Within r2SCAN+rVV10, Sn$_{2}$PtS$_{5}$Se (P3m1) (+1% uniaxial strain along [0001], other dimensions held) (remark: doubtful: it includes the strain energy of another functional's geometry) is found to have a strain energy E$_{s}$ of -1.846 meV per atom. Within r²SCAN, TaCo$_{2}$Sn (Fm-3m) (remark: doubtful) is found to have a V/N of 14.6 Å^3/atom. Within PBEsol, ordered CuInS$_{0.5}$Se$_{1.5}$ (C2) (remark: doubtful: it includes the strain energy of another functional's geometry) is found to have an E$_{f}$ of -0.43 eV/atom. half-Heusler MnCoTe was studied in LDA, where its E$_{f}$ equals 0.03 eV/atom. Within PBE, ordered Ba$_{0.5}$Sr$_{0.5}$TiO$_{3}$ (P4/mmm) is found to have a V/N of 12.6 Å^3/atom. CdZnO2 (P3m1) (+4.5% biaxial strain in the (0001) plane) was studied in HSE03, where its computed electronic band gap equals 1.15 eV. ReMnPt$_{4}$Ga$_{2}$ (R-3m) (at 1.5 GPa) was studied in PBEsol (remark: doubtful: the cell may not be fully relaxed), where its V/N equals 14.7 Å^3/atom. TiTaGe$_{2}$Si$_{2}$ (F222) was studied in PBEsol, where its a equals 4.889 angstrom, its lattice parameter b equals 8.431 angstrom, its lattice parameter c equals 8.669 angstrom, its crystal density equals 7.997 g/cm3 and its average nearest-neighbor distance equals 2.572 angstrom. Within AM05, β-V$_{2}$H (C2/m) (+3% biaxial strain in the (001) plane) is found to have a DOS within ~0.2 eV of E$_{F}$ of 0.712 states/eV per atom and an average Fermi velocity of 3.375 10⁵ m/s. ordered Hf$_{0.5}$Ti$_{0.5}$Se$_{2}$ (Pc) was studied in PBEsol, where its V/N equals 21.8 Å^3/atom. Within revPBE, CaFe$_{2}$S$_{4}$ (I4$_{1}$/amd) (at 3 GPa) is found to have a magnetic moment of 0.00 μB/atom. Zn2AsBr (P3m1, #156) was studied in optB88-vdW, where its E$_{f}$ equals -0.48 eV/atom.